In experiments on SiO2 (P42/mnm), the refractive index is 1.815 (stishovite, at 589 nm, mean over directions) and the size of the birefringence is 0.027 (stishovite, at 589 nm, uniaxial positive). With r2SCAN, of the electrons alone, at long wavelengths, we obtain for stishovite (SiO₂) (P4₂/mnm) an index of refraction (n) of 1.805 and a refractive index anisotropy (Δn) of 0.046.